First-principles data

Formula & Symmetry & Case & Functional & Remark & Result & lab value \\
\hline
SbAsSe$_3$ & Pnma, no. 62 & - & the RPA on formation and cohesion (on r2SCAN's orbitals) & - & atomisation energy per atom within the random phase approximation (RPA) 2.71 eV atom⁻¹; E$_f$ (RPA) -0.18 eV atom⁻¹ & - \\
BiYSrBaO$_6$ & F$\bar{4}$3m, no. 216 & - & AFQMC on cohesion (with the RPA's size correction) & - & AFQMC cohesive energy 5.356 eV atom⁻¹; fraction of the cohesive energy due to electron correlation 42 % & - \\
Er3Co2Ga4 & P-6 & - & DFT-r2SCAN & - & bulk modulus 96 GPa & - \\
Mn$_{16}$NaO$_{32}$ & Pm, no. 6 & - & r2SCAN+U & the magnetic order is undecided & maximum atomic magnetic moment μ$_{max}$ 3.14 μ_B; μ_0M_s 0.28 T; ferromagnetic stabilization energy relative to the lowest competing magnetic order -9 meV per magnetic atom & - \\
ordered ZnTe$_{0.25}$Se$_{0.75}$ & I$\bar{4}$2m, no. 121 & - & DFT-r2SCAN & - & net spin moment 0.00 μB per atom & - \\
UFeO$_4$ & Pbcn, no. 60 & (130) slab & DFT-r2SCAN & - & surface formation energy 1.10 J m-2 & - \\
Mn2Co3Si & P63/mmc & - & DFT-r2SCAN & - & atomic volume 12.2 A^3/atom & - \\
GaMnFe$_2$ & Immm, no. 71 & (100) slab & DFT-r2SCAN & - & work function 3.81 eV & - \\
Zr$_2$CuS$_4$ & Fd$\bar{3}$m, no. 227 & - & r2SCAN+rVV10 & - & V$_{avg}$ (vs. Li, lower cutoff 0.05 V) 0.95 V; specific capacity Q for Li at potentials ≥ 0.05 V 573 mAh/g; volumetric change when discharged against lithium to a 0.05 V cut-off 72 % & - \\
Ga$_2$Pt$_3$Mg & P6$_3$/mmc, no. 194 & - & DFT-r2SCAN & - & bulk modulus 159 GPa & - \\
antifluorite SnMg$_2$ & - & - & DFT-r2SCAN & - & ΔE$_f$ -0.26 eV atom⁻¹ & formation enthalpy = -80.5 kJ/mol (CaF2 type (C1), 298 K) \\
MnCoCuGe2 & P3m1 & double counting: fixed, bands: pbesol, kelvin: 600 & PBEsol+DMFT at 600 K with a fixed double counting, paramagnetic & - & theoretical paramagnetic-phase band gap from dynamical mean-field theory 0.0 eV; long-time local moment from DMFT 3.17 μ_B; equal-time local moment from DMFT 3.398 μ_B & - \\
Ag$_3$SbO$_4$ & C222$_1$, no. 20 & - & r2SCAN+rVV10 & - & theoretical energy gap 0.22 eV & - \\
Al$_3$Ca$_3$N$_5$ & P$\bar{1}$, no. 2 & - & G0W0 from HSE06 & - & minimum direct energy gap E$_g$ from HSE06-based G₀W₀ 4.64 eV; minimum direct gap minus fundamental gap (G0W0 on HSE06) 0.12 eV & - \\
LaKO$_2$ & R$\bar{3}$m, no. 166 & - & DFT-HSE06 & - & ΔE$_f$ -2.69 eV atom⁻¹ & - \\
LiPdBe4 & F-43m & - & DFT-r2SCAN & - & bulk modulus 119 GPa & - \\